DFT results

With harmonic transition-state theory on r2SCAN+rVV10//rev-vdW-DF2, we obtain for the reaction Ir(cod)(Cp)* + H* → Ir(cod)* + CpH* on Ir(211) (cod: 1,5-cyclooctadiene) (remark: the same calculation in rev-vdW-DF2 missed its lab check on barriers; the saddle is only one stage's, and another may be higher; the barrier may be far too high, as the path may not begin at the reactant's lowest pose; DFT didn't follow the whole path) a log10 of the reverse rate constant in s⁻¹ at 300 °C, per site at unit coverages of -28.9.

With r2SCAN+rVV10//rev-vdW-DF2, we obtain for the reaction Hf(CpH)Cl2* → HfCl2* + CpH* on Hf/N-terminated HfN(100) (remark: this method puts whole depositions too far uphill) a Δ_rE for separately adsorbed species of 0.38 eV.

Calculations on an O atom (bonded to 1 In, 1 Ga and 1 Zn; 2.95 Å from the defect) at an O vacancy holding one H (charge +1; as H on metal; the missing O was bonded to 2 In and 2 Ga; nearest metals Ga at 1.8 Å, Ga at 2.1 Å, In at 2.5 Å, In at 2.6 Å and In at 3.6 Å) in amorphous In-Ga-Zn oxide (In:Ga:Zn = 3:2:1) with LAK on r2SCAN geometries (remark: such values missed their lab check; a learned potential made the glass) yield a C_Q(¹⁷O) of 4.38 MHz.

With PW6B95-D3(BJ)//ωB97X-D3(BJ), we obtain for the gas-phase formation of Ti(CH3)2Br2 and Al(CH3)2Br from Ti(CH3)Br3 and Al(CH3)3 via ligand exchange (remark: not checked against measurements) an enthalpy of reaction at 298 K of 6.5 kJ mol⁻¹.

Calculations on interstitial-type O defect near the boundary of non-crystalline Al2O3 on non-crystalline InGaZnO4 (0.5 Å into the amorphous InGaZnO4 from interface 2, bonded to 1 O + 1 Zn at charge +2, bonded to 1 Al + 2 In + 1 Zn at charge -2) with HSE06 (remark: one site in one model; its depth differs with its charge) yield an integrated spin density in charge state -1 of 1 μB, a d_min of the O atom (bond to Al, q = -1) of 1.861 Å, a partial charge of the oxygen atom from intrinsic atomic orbitals, charge state -1 of -0.59 e and a largest atomic Hirshfeld spin population, on O, charge state -1 of 0.66 μB.

Calculations on CO adsorbed on Si-terminated Mo3Si(110) precovered with 3.0 CO per nm² (1.35 nm² cell) with rev-vdW-DF2 yield a shortest C–Mo bond length between adsorbate and surface of 2.03 Å and a C–O bond distance in the adsorbate of 1.16 Å.

Calculations on zinc blende Al0.67Sc0.33N with Ca on 8.33% of the cation sites and Ti on 8.33% of the cation sites (stress-free, one quasi-random Al24Sc16Ti4Ca4N48 cell) with LDA (remark: not checked against measurements) yield a lattice parameter a of 4.577 Å.

Calculations on the H3O⁺-mediated oxidation of the Si-Si linkage of cluster Si(SiH3)2(OH)-SiH3 (silicon model) by H2O2 in H2O (3 further explicit waters, etchant at 1 mol/L, its parts already together, an alternative to the lowest path found, multistep oxidation) with LC-ωPBE-D3(BJ)/SMD//B3LYP-D4 (remark: this method missed its lab check) yield a Gibbs free energy barrier at 25 °C (largest rise from the reactants or any preceding minimum) of 139.1 kJ mol⁻¹.

With HSE06, we obtain for Ge on In's site next to Zn on In's site in bixbyite In2O3 in Ia-3 (charge +1, spin 1/2, on the In site with 6 O at a mean 2.18 Å and the In site with 6 O at a mean 2.19 Å, about C1 symmetry, nucleus: In with 6 O at 2.11 to 2.27 Å, 2.27 Å from the atom with the most spin) (remark: a lower, rearranged state exists) a ¹¹⁵In nuclear quadrupole coupling constant of 169 MHz, an asymmetry parameter η of 0.58, a Voronoi spin population of the atom of -0.005 electrons, an atomic s spin population ρ_s (PAW sphere) of -0.003 electrons and a PAW-sphere p spin population of the atom of -0.004 electrons.

With HSE06 on r2SCAN geometries, we obtain for an O atom (bonded to 2 In and 2 Ga; to 1 In and 2 Ga without the defect; 2.85 Å from the defect) at an O vacancy with one H 2.6 Å away (charge -1; as H on metal; the missing O was bonded to 2 In and 1 Ga; the metals nearest to the vacant site are In at 1.4 Å, In at 1.9 Å, Ga at 2.2 Å, In at 3.4 Å and In at 3.4 Å) in In-Ga-O in the amorphous phase (In:Ga at. ratio 2:1) (remark: such values missed their lab check; a learned potential made the glass; metals trap two of the electrons, and in HSE06 such forms are almost never as stable as charge +1) a C_Q(¹⁷O) of 2.52 MHz.

Calculations on K on Si's site in IrSi in Pnma (rich limits set by the pure elements or spontaneous vacancies, ignoring other compounds) with RPBE on r2SCAN geometries (remark: not checked against measurements; may not be converged with the cell's size) yield a heat of solution of bulk potassium at the Ir-rich limit of 4.81 eV and a heat of solution of bulk potassium at the Si-rich limit of 6.14 eV.

With PBE0-D3(BJ)/SMD//B3LYP-D4, we obtain for hydrolytic cleavage of the silicon–oxygen bond of the SiO2 model compound Si(OH)2F-OSiH3 by H2O in an aqueous medium (2 further explicit waters, in pure water, associative path) (remark: this method missed its lab check; the change with temperature is unreliable) a log10 of the reaction rate per bond in 1/s from the Eyring equation for pure water at 80 °C of 2.6 and a log10 of the reaction rate per bond in 1/s from the Eyring equation for pure water at 160 °C of 2.7.

Calculations on the aqueous cleavage of the Si-N bond of SiF3-NHSiH3 (a cluster model of silicon nitride) by acid hydrolysis with H3O⁺ (1 further explicit water, etchant at 1 mol/L, associative path) with ωB97M-V/SMD//B3LYP-D4 (remark: this method missed its lab check; with so few waters the barrier may be far off; ωB97M-V's Si-N barriers are far below those from measured etch rates) yield a Gibbs free energy barrier at 25 °C (largest rise from the reactants or any preceding minimum) of 54.7 kJ mol⁻¹, a log10 of the pseudo-first-order Eyring rate constant per bond in s⁻¹ at 25 °C and 1 mol/L etchant of 3.2 and a log_10 of the per-bond second-order Eyring rate constant (M⁻¹ s⁻¹) at 25 °C in the dilute limit of 3.2.

Calculations on the reaction TaCp(CO)3* → TaCp(CO)2* + CO* on N-terminated ε-TaN(10-11) with RPBE//rev-vdW-DF2 (remark: this method puts whole depositions too far uphill; a pose with a barely broken bond is lower) yield a Δ_rE for separately adsorbed species of -0.55 eV.

Calculations on the band of the bend of OH bonded to Si (mixed with the Si-O stretch of OH bonded to Si; motion of the slab's own bonds; 4 modes per cell) at the reacting site after the step O-H* + SiMe3Cl → O-SiMe2Cl* + CH4 on α-cristobalite SiO2(101) with 4.9 single silanols per nm² (1.6 nm² cell) with PBEsol (remark: such values missed their lab check in r2SCAN+rVV10; the product may have lower forms) yield an intensity-weighted band center in the harmonic approximation of 882 1/cm.

With r2SCAN-D4/SMD//B3LYP-D4 with 12 explicit outer waters, we obtain for the aqueous-phase conversion of [Ti(H2O)6]³⁺ to [Ti(SO4)(H2O)5]⁺ by uptake of SO4²⁻ and loss of H2O (ligand, in any protonation state: sulfate) (remark: the same calculation in ωB97M-V/SMD missed its lab check; the method's mean absolute error on like measurements is 2.9 log units) a lg K for complex formation at 25 °C of 6.0.

With DD-r2SCAN, we obtain for Ni on In's site in zinc-blende InP in F-43m (net spin 3 μB at charge 0 and 2 μB at charge -1) (remark: such values missed their lab check) a full width at half maximum of the emission band at 0 K for electron capture at charge 0 of 0.14 eV and an emission linewidth at 0 K for hole capture by the -1 charge state of 0.13 eV.

Calculations on a metal with a share of the trapped electrons at interstitial H (charge -1; with two electrons trapped on metals) in low-density a-InGaZnO4 model with ρ = 4.75 g·cm⁻³ with HSE06 on r2SCAN geometries (remark: such values missed their lab check; a learned potential made the glass; some sites may ionize in a larger cell; some sites aren't minima in HSE06; most sites include a lasting rearrangement of the glass; most sites are probably less stable than at charge +1) yield an average absolute value of e²qQ/h (C_Q) for ⁷¹Ga at 6 such sites occupied by gallium of 21.3 MHz, a min abs(C_Q) of ⁷¹Ga for 6 sites with Ga as that atom of 17.4 MHz, a highest gallium-71 quadrupolar coupling magnitude C_Q across 6 sites where the atom is gallium of 25.8 MHz and a 1σ site-to-site scatter of the unsigned ⁷¹Ga quadrupole coupling C_Q (e²qQ/h) for 6 sites where the atom in question is Ga of 3.5 MHz.

With optB88-vdW//rev-vdW-DF2, we obtain for HCOOH* → HCO* + OH* on the Rh(111) surface with 1.3 (Cp) nm⁻² preadsorbed (1.57 nm² cell) (remark: the same calculation in rev-vdW-DF2 missed its lab check on clean surfaces' barriers; any barrier to entering the layer is left out) an E_TS relative to the gas-phase reactant of -0.47 eV.

Calculations on the Ga-Al pair (Ga_Hf–Al_Zr) in ZrHfO4 in Pc, #7 (polar orthorhombic phase, Hf and Zr in alternate (001) planes, charge -1, spin 1/2, about C1 symmetry, nucleus: Zr with 7 O at 2.01 to 2.42 Å, 2.42 Å from the atom with the most spin) with HSE06 (remark: this charge is never the stable one; the isotropic part is numerically unsure by about 3 MHz; the isotropic part lacks core polarization) yield a zirconium-91 principal hyperfine coupling (smallest in magnitude) of 6.38 MHz, an intermediate-magnitude principal value of the ⁹¹Zr hyperfine tensor of 6.77 MHz and a ⁹¹Zr hyperfine interaction tensor eigenvalue of greatest magnitude of 7.41 MHz.

With LAK on r2SCAN geometries, we obtain for an In atom (bonded to 5 O; 3.64 Å from the defect) at interstitial H (charge +1; as a hydroxyl; nearest metals Ga at 2.2 Å, In at 2.6 Å, In at 2.6 Å, In at 2.7 Å and In at 2.7 Å) in In-Ga-O in the amorphous phase (In:Ga at. ratio 3:1) (remark: such values missed their lab check, which had only other elements; a learned potential made the glass) a ¹¹⁵In quadrupolar coupling constant C_Q of 137 MHz.

With PBEsol on HSE06 geometries, we obtain for the Ta-Al pair (Ta_Hf–Al_Hf) in monoclinic HfO2 in P2_1/c, #14 (charge -1, spin 1/2, about C1 symmetry, nucleus: Ta with 7 O at 2.02 to 2.23 Å, part of the defect and with the most spin) a Voronoi spin population of the atom of 0.528 electrons.

Calculations on Ba-substituted Pbca Hf0.5Zr0.5O2 (antipolar orthorhombic), Ba/(all cations) = 3.12%, compensating O vacancy site fraction = 1.56% (clamped to the polar phase's (111) plane at +2% biaxial strain, in its own lowest orientation, one quasi-random Zr16Hf15BaO63 cell) with r2SCAN (remark: not checked against measurements) yield an energy relative to the polar orthorhombic Pca2_1 film of -1.6 meV per formula unit.

With PBEsol ΔSCF on r2SCAN+rVV10 geometries, we obtain for an O atom (in C5MoO5; bonded to C and Mo) of reacted Mo(CO)6 (split into C5MoO5 (on Pd) and CO (on Pd)) on uncovered (111) face of palladium (coverage 0.95 per nm²) (remark: its lab check passed, but had no case like this; other products may be lower) an O 1s core-level binding energy (CLBE, Fermi-level reference, aligned to one measured peak) of 531.23 eV.